Computed values

cubic perovskite LaGaO$_3$
functional: r2SCAN
bulk modulus divided by modulus of rigidity: 1.73
v$_l$: 6.97 km/s
shear wave velocity: 3.98 km/s
average sound velocity: 4.42 km/s
Debye temperature T$_D$: 581 K
minimum lattice thermal conductivity: 1.6 W/m·K

Rb4PdSbCl12 (P4/mmm)
functional: r2SCAN+rVV10
ω$_p$: 0.74 eV
Fermi velocity v$_F$ (rms): 1.54 ×10⁵ m/s
ρλ: 148 ×10⁻¹⁶ Ω m²
ħω_p,min: 0.55 eV
largest principal plasma frequency: 0.82 eV
resistivity × MFP along the best axis: 125 ×10⁻¹⁶ Ω m²

Sr$_2$Cu$_4$AuGe$_3$ (P$\bar{4}$m2, No. 115)
functional: r2SCAN
ε$_2$ at 0.5 eV excluding the intraband (Drude) term: 72
ε$_2$ at 0.75 eV excluding the intraband (Drude) term: 39
ε$_2$ at 1 eV excluding the intraband (Drude) term: 31
ε$_2$ at 1.25 eV excluding the intraband (Drude) term: 24
ε$_2$ at 1.5 eV excluding the intraband (Drude) term: 20
ε$_2$ at 2 eV excluding the intraband (Drude) term: 11

Ba$_3$As$_4$ (Fdd2, No. 43)
functional: r2SCAN+rVV10
effective mass of electrons: 0.71 m_e

Hf$_2$FeZn (P4/mmm, No. 123)
functional: r2SCAN
volume: 17 Å³ per atom

Li5CoN2Br (P4/mmm)
functional: r2SCAN
energy above the hull (EAH): 6 meV atom⁻¹
cohesive energy (E$_{coh}$): 3.32 eV/atom
mass per unit volume: 2.64 g/cm3

AuRhCl$_4$ (C2/c, No. 15)
functional: r2SCAN+rVV10
Bader partial charge averaged over Au sites: 0.39 e
Bader partial charge averaged over Rh sites: 1.00 e
Bader partial charge averaged over Cl sites: -0.35 e

SnSe2 (Ibam)
functional: r2SCAN+rVV10 shifted to the HSE06 gap
long-wavelength refractive index: 2.48
high-frequency dielectric constant: 6.16
index of refraction at 589 nm: 2.71
birefringence Δn at long wavelengths: 0.296
Δn(589 nm): 0.292
E$_{onset}$ (direct absorption, α = 1/μm): 2.64 eV
expt.: SnSe2 (CdI2 type, P-3m1): size of the birefringence 0.38 (single crystal, at 1000 nm); SnSe2 (P-3m1): refractive index 3.26 (at 589 nm, middle principal value), electronic permittivity 10.7 (in the basal plane, infrared reflectivity)

Ag$_2$Zn$_6$Ga$_3$ (P$\bar{1}$, No. 2)
functional: r2SCAN
ε$_2$ at 0.5 eV excluding the intraband (Drude) term: 150
ε$_2$ at 0.75 eV excluding the intraband (Drude) term: 104
ε$_2$ at 1 eV excluding the intraband (Drude) term: 68
ε$_2$ at 1.25 eV excluding the intraband (Drude) term: 46
ε$_2$ at 1.5 eV excluding the intraband (Drude) term: 37
ε$_2$ at 2 eV excluding the intraband (Drude) term: 25

Ti2MnPt (P4/mmm)
functional: r2SCAN
reflectance (λ = 450 nm): 57 %
reflectance (λ = 550 nm): 55 %
reflectance (λ = 633 nm): 54 %
reflectance (λ = 650 nm): 54 %

RbCrSnS$_4$ (Pm, No. 6)
functional: r2SCAN+rVV10
a-axis electron effective mass: 0.41 m_e
m$_e$*[010]: 0.60 m_e
effective electron mass along c*: 5.6 m_e

Y$_3$Rh$_8$In (R3m, No. 160)
functional: r2SCAN
ω$_p$: 3.12 eV
Fermi velocity v$_F$ (rms): 2.75 ×10⁵ m/s
ρλ: 15.9 ×10⁻¹⁶ Ω m²
ħω_p,min: 2.79 eV
largest principal plasma frequency: 3.27 eV
resistivity × MFP along the best axis: 14.6 ×10⁻¹⁶ Ω m²

Zr$_8$Co$_2$Zn (C2/m, No. 12)
functional: r2SCAN
Zn quadrupolar coupling constant C$_Q$ (absolute value): 4.13 MHz
maximum zinc nuclear quadrupole resonance (NQR) frequency: 1.22 MHz

GeSb2Te4 (R3m)
functional: r2SCAN+rVV10
germanium 4s occupation number per atom: 1.8
barycentre of the filled part of the Ge 4s band referenced to the valence band edge E$_v$: -7.66 eV
germanium 4p occupation number per atom: 2.3
antimony 5s occupation number per atom: 1.9
barycentre of the filled part of the Sb 5s band referenced to the valence band edge E$_v$: -9.37 eV
antimony 5p occupation number per atom: 2.8

LaNiRh (Imma, No. 74)
functional: r2SCAN
Bader partial charge averaged over La sites: 1.25 e
Bader partial charge averaged over Ni sites: -0.39 e
Bader partial charge averaged over Rh sites: -0.86 e

BiRhTe (P2$_1$3, No. 198)
functional: r2SCAN
tellurium 5s occupation number per atom: 1.8
barycentre of the filled part of the Te 5s band referenced to the valence band edge E$_v$: -11.72 eV
tellurium 5p occupation number per atom: 4.1
barycentre of the filled part of the Te 5p band referenced to the valence band edge E$_v$: -3.52 eV

Y2Zn2Ga (C2/m)
functional: r2SCAN
hyperbolic window width: 0.00 eV
avg. Im ε$_{inter}$ for λ from 800 to 2500 nm: 41

Ca$_3$Au$_4$In$_2$Ga$_2$ (P$\bar{3}$m1, No. 164)
functional: r2SCAN
reflectance (λ = 450 nm): 62 %
reflectance (λ = 550 nm): 58 %
reflectance (λ = 633 nm): 53 %
reflectance (λ = 650 nm): 54 %

Pt$_2$AuIn (Pmmm, No. 47)
functional: r2SCAN
unscreened intraband plasma energy: 6.34 eV
unscreened plasma energy (minimum over polarisation directions): 5.18 eV
localized surface plasmon resonance quality factor −ε$_1$/ε$_2$ at 633 nm: 0.29
solar absorptivity of the opaque material: 37 %
light transmittance τ$_v$ of a 10 nm layer: 28 %
hyperbolic window width: 0.00 eV

MnSb$_3$ (Im$\bar{3}$, No. 204)
functional: r2SCAN+rVV10
manganese 3d occupation number per atom: 5.6
E$_F$-referenced center of mass of the occupied Mn 3d partial DOS: -3.44 eV
antimony 5s occupation number per atom: 1.8
E$_F$-referenced center of mass of the occupied Sb 5s partial DOS: -9.57 eV
antimony 5p occupation number per atom: 3.4
E$_F$-referenced center of mass of the occupied Sb 5p partial DOS: -3.20 eV

VPO$_4$ (Pnma, No. 62)
functional: r2SCAN+U shifted to the HSE06 gap
E$_{onset}$ (direct absorption, α = 1/μm): 3.21 eV
theoretical absorption edge offset above E$_g$: 0.12 eV
E$_{onset}$ (direct absorption, α = 10/μm): 3.81 eV
α at 589 nm (direct transitions only): 0.00 per μm
ideal solar conversion efficiency of a 0.5 micron thick PV cell without phonon-assisted absorption: 2.6 %

Ta$_6$Nb$_3$Te$_2$S$_3$ (P2$_1$/m, No. 11)
functional: r2SCAN
g(E$_F$): 0.46 per eV per atom

Sc$_6$NiRh (I4/mmm, No. 139)
functional: r2SCAN
scandium 3d occupation number per atom: 1.9
E$_F$-referenced center of mass of the occupied Sc 3d partial DOS: -1.40 eV
nickel 3d occupation number per atom: 8.9
E$_F$-referenced center of mass of the occupied Ni 3d partial DOS: -2.08 eV
rhodium 4d occupation number per atom: 8.4
E$_F$-referenced center of mass of the occupied Rh 4d partial DOS: -2.97 eV

SrAu$_2$Ga$_3$ (C2/m, No. 12)
functional: r2SCAN
Bader partial charge averaged over Sr sites: 1.43 e
Bader partial charge averaged over Au sites: -1.14 e
Bader partial charge averaged over Ga sites: 0.28 e

LiBeH$_3$ (P$\bar{1}$, No. 2)
functional: HSE06
theoretical band-gap energy: 6.0 eV

Ba$_2$PbTe$_3$ (Immm, No. 71)
functional: r2SCAN+rVV10
volume: 40 Å³ per atom

CsCaAlF$_6$ (Imma, No. 74)
functional: r2SCAN + SOC
r2SCAN band gap with spin-orbit coupling: 7.83 eV

Ni$_3$Mn$_2$W(PO$_4$)$_6$ (P1, No. 1)
functional: r2SCAN+U
nearest-neighbour P–O distance: 1.49 Å
nearest-neighbour W–O distance: 1.85 Å
nearest-neighbour Ni–O distance: 1.92 Å
nearest-neighbour Mn–O distance: 2.03 Å

Sr$_3$Ag$_2$Ge$_4$ (C2/m, No. 12)
functional: r2SCAN
real permittivity ε′ at 633 nm: 5.5
optical dielectric constant (imaginary part, 633 nm): 12

RbLiPaS$_3$ (P2$_1$/m, No. 11)
functional: r2SCAN+rVV10
nearest-neighbour Li–S distance: 2.41 Å
nearest-neighbour Pa–S distance: 2.64 Å
nearest-neighbour Rb–S distance: 3.40 Å

Ac(NO$_3$)(OH)$_2$ (P2$_1$, No. 4)
functional: r2SCAN+rVV10 shifted to the HSE06 gap
RI at 589 nm (almost normal to the bc plane): 1.68
RI at 589 nm (along b): 1.77
principal refractive index at 589 nm (axis inclined 6° to c): 1.83

Na$_2$LiNp$_3$Se$_6$ (C2/m, No. 12)
functional: r2SCAN+rVV10
spontaneous magnetization: 0.45 T